DFT results

Within DD-PBE0 on HSE06 geometries, a Fe–Sn defect pair (Fe_Ga–Sn_Ga) in wurtzite gallium nitride (charge +1, spin 5/2, about Cs symmetry, nucleus: Ga with 4 N at 1.94 to 1.95 Å, 3.19 Å from the atom with the most spin, mean of 2 alike) (remark: the isotropic part lacks core polarization) is found to have an isotropic hf interaction constant a of ⁶⁹Ga of 6.54 MHz and a ⁶⁹Ga anisotropic hyperfine parameter b (A∥ = a + 2b) of 1.03 MHz.

Fe on the Ga site (Fe_Ga) in β-gallium oxide (charge -1, spin 2, on the Ga site with 6 O at a mean 2.00 Å, about Cs symmetry, nucleus: Ga with 6 O at 1.95 to 2.10 Å, 3.11 Å from the atom with the most spin, mean of 2 alike) was studied in r²SCAN on HSE06 geometries (remark: the isotropic part lacks core polarization; in a test radical the isotropic part was over 25% off the all-electron value), where its isotropic hf interaction constant a of ⁶⁹Ga equals 2.88 MHz and its ⁶⁹Ga anisotropic hyperfine parameter b (A∥ = a + 2b) equals 0.60 MHz.